First-principles data

crystal; space group; functional; result
cubic Rh5Sr8; Pm-3m, cubic; r²SCAN; "elastic constant (C11) 78.4 GPa; elastic constant (C12) 17.5 GPa; elastic constant (C44) 7.8 GPa"
orthorhombic ThLi5P3; Cmcm, orthorhombic; r²SCAN; volume 16.6 Å³/atom
monoclinic AlBiBaS4; P2_1/m, monoclinic; HSE06; computed band gap 2.79 eV
hexagonal InTi4SiC2; P-6m2, hexagonal; r²SCAN; "elastic constant (C11) 309 GPa; elastic constant (C12) 75.8 GPa; elastic constant (C13) 77.7 GPa; elastic constant (C33) 299 GPa; elastic constant (C44) 115 GPa"